| Crystal | Case | Method | Remark | Hf 4f BE shift vs. HfF₄(g) (solid from EF, gas from E_vac) [eV] |
|---|---|---|---|---|
| monoclinic HfO2(010) between TiN(001) electrodes | Hf atom (bonded to 4 O at 2.04 to 2.17 Å, 1 C at 2.07 Å and 1 N at 2.32 Å; bonded to the added C; 2.3 Å into the monoclinic HfO2(010) from the electrode's outer plane) at interstitial C (2.1 Å into the monoclinic HfO2(010) from the electrode's outer plane) in a stack | LAK ΔSCF on r2SCAN geometries | atoms' shifts narrowly missed their lab check; one small model of the interface; the stack has a lower, rebuilt form; includes a wider rearrangement of the stack; atoms move off their sites; the oxide's binding energies are probably too high | -9.32 |